## NaAlAsO4F [C2/c, No. 15], neutral fluorine-site vacancy, 32-atom supercell
mBJ results
net magnetic moment of the simulation cell (spin only): 1 μ_B
maximum local spin moment: 0.053 μ_B

## HfNbN2 [P-6m2, No. 187]
DFT (PBEsol) results
electronic DOS in a window of about ±0.4 eV centered on the Fermi energy: 0.305 states/eV per atom

## MgFeAlO4 [Imma, No. 74], nitrogen substitutional on oxygen (next to 2 Al, 1 Fe and 1 Mg), 1 of 16 replaced
DFT-LDA results
net magnetic moment of the simulation cell (spin only): 1 μ_B
maximum local spin moment: 3.815 μ_B

## Au2SbTe [R-3m], (11-20) surface, 6.1 Å film
HSE06 hybrid DFT results
WF: 4.44 eV

## SrAuP [P213, No. 198], (001) facet, 6.5 Å thick film
r²SCAN+SOC results
ionisation energy: 3.60 eV

## corundum-type Ti2O3 [R-3c, No. 167]
WC results
electronic DOS in a window of about ±0.4 eV centered on the Fermi energy: 0.586 states/eV per atom

## C14 HfFe2 [P63/mmc, No. 194]
r2SCAN meta-GGA results
electronic DOS in a window of about ±0.4 eV centered on the Fermi energy: 0.513 states/eV per atom
near-EF spin polarization: -2.09 %
maximum local spin moment: 2.321 μ_B

## Cd4HgS4Te [Imm2, No. 44], (100) facet, 8.5 Å thick film
r²SCAN+D3(BJ)+SOC results
remark: doubtful: it includes the strain energy of another functional's geometry
surface energy γ: 0.46 J/m²

## SrPt4Ga2 [P42/mnm], (001) surface, 8.0 Å film
r2SCAN meta-GGA results
surface energy γ: 1.48 J/m²

## YNiGe [Pnma, No. 62], neutral nickel antisite on the germanium site, relative to the pure elements, supercell of 24 atoms
DFT-LDA results
remark: doubtful: it includes the strain energy of another functional's geometry
formation energy E_f: 1.84 eV

## Ta5Mo [Cmmm, No. 65], (010) facet, 20.8 Å thick film
N12 results
surface energy γ: 2.83 J/m²

## NbCo2Te3 [P21/m, No. 11], neutral interstitial cobalt, relative to the pure elements, supercell of 24 atoms
MACE-MPA-0 (machine-learned potential) results
remark: doubtful: it includes the strain energy of another functional's geometry
formation energy E_f: 0.68 eV